Crystal; Symmetry; System; Theory; Intraband plasma frequency ωp (E ∥ c) [eV]; Orientation-averaged ρλ product [10⁻¹⁶ Ω m²]; Basal-plane resistivity scaling figure of merit (ρ0λ) [10⁻¹⁶ Ω m²]; c-axis resistivity–mean free path product [10⁻¹⁶ Ω m²]
TaRu₂Cu; I4̄m2; constrained to the TaRu₂Pt lattice; GGA-PBEsol; 3.249; 8.736; 7.682; 12.04